{"formula": "BaCaTi2O6", "sg": "P4/mmm, tetragonal", "case": "+2% uniaxial strain along [001], other dimensions held", "xc": "rigid-ion Morse (force field)", "energy relative to the unstrained cell [meV/atom]": 3.615, "uniaxial stress, positive in tension [GPa]": 4.603}
{"formula": "HfZr2Ti3N6", "sg": "C2/m", "case": "-0.5% biaxial strain in the (001) plane", "xc": "r²SCAN", "lattice constant a [Å]": 9.846, "lattice constant b [Å]": 4.409, "lattice constant c [Å]": 6.273, "density [g/cm³]": 7.559, "mean distance to the nearest neighbour [Å]": 2.190, "shortest distance from N to its first shell of neighbours [Å]": 2.175}
{"formula": "YNiBi", "sg": "F-43m", "case": "on the lattice of YPtBi", "xc": "HSE06", "net moment [μB/atom]": 0.00}
{"formula": "NbS2", "sg": "P-3m1", "xc": "PBE+D3(BJ)", "volume [Å³/atom]": 18.2}
{"formula": "Hf6TaNbC8", "sg": "C2/m, monoclinic", "xc": "LAK", "remark": "doubtful: it includes the strain energy of another functional's geometry", "energy of formation [eV/atom]": -1.00}
{"formula": "TlGaSb2", "sg": "P-4m2, tetragonal", "xc": "PBEsol", "lowest optical phonon at the zone centre (negative if imaginary) [cm⁻¹]": 28.78}
{"formula": "MnTe", "sg": "P63/mmc", "case": "+3.6% biaxial strain in the (0001) plane", "xc": "PBE", "remark": "doubtful", "density of states within about 0.2 eV of the Fermi level [states/eV per atom]": 0.368}
{"formula": "Mn3Co6Zn2Sb", "sg": "P-3m1, trigonal", "xc": "PBE", "remark": "doubtful", "density of states within about 0.4 eV of the Fermi level [states/eV per atom]": 0.731}
{"formula": "Na5CoF8", "sg": "R-3m", "xc": "PBE+U", "largest spin moment on one atom [μB]": 3.260}
{"formula": "rock-salt ScS", "sg": "Fm-3m", "xc": "BLYP", "density of states within about 0.2 eV of the Fermi level [states/eV per atom]": 0.606, "mean Fermi velocity [10⁵ m/s]": 6.492}
{"formula": "MgIr2O4", "sg": "Fd-3m, cubic", "xc": "PBE", "lowest optical phonon at the zone centre (negative if imaginary) [cm⁻¹]": 127.7}
{"formula": "CdFe2O4", "sg": "I41/amd", "case": "+4.5% shear strain between [110] and [001]", "xc": "HSE06", "net moment [μB/atom]": 0.00}
{"formula": "Re3Se5S", "case": "two-dimensional crystal", "xc": "PET-OMat-S (machine-learned potential)", "energy of formation [eV/atom]": -0.22}
{"formula": "zinc-blende AlAs", "case": "+1.5% uniaxial strain along [111]", "xc": "PBEsol", "lowest optical phonon at the zone centre (negative if imaginary) [cm⁻¹]": 347.1}
{"formula": "TaVN2", "sg": "Amm2, orthorhombic", "case": "+0.8% biaxial strain in the (001) plane", "xc": "r²SCAN", "lattice constant a [Å]": 2.887, "lattice constant b [Å]": 5.576, "lattice constant c [Å]": 9.832, "density [g/cm³]": 10.91, "mean distance to the nearest neighbour [Å]": 2.116, "shortest distance from N to its first shell of neighbours [Å]": 2.098}
{"formula": "NiAuCo2In2", "sg": "P3m1, trigonal", "xc": "WC", "energy of formation [eV/atom]": 0.10}